First-principles data

Within DFT (LDA), hexagonal Sc3Pd2Al4 [P-6, No. 174] is found to have a DOS near EF (about ±0.4 eV) of 0.459 states/eV per atom.
monoclinic ZrTiTe4 [P2/m, No. 10] was studied in DFT (LDA), where its DOS near EF (about ±0.4 eV) equals 0.475 states/eV per atom.
orthorhombic Ca10InHg5 [Cmmm, No. 65] (close pair) was studied in hybrid DFT (HSE06) (remark: doubtful: it includes the strain energy of another functional's geometry), where its E_int of the pair (< 0 for attraction) equals -0.053 eV.
Within r²SCAN+rVV10, Hg-site Au (AuHg) (next to 1 Se and 3 Te) in trigonal Cd4Hg2Se3Te3 [P3m1, No. 156] (1 in 6) (remark: doubtful: the moment doesn't fit the electron count, so bands are partly filled on this k-mesh) is found to have a calculated HOMO-LUMO gap of 0.000 eV.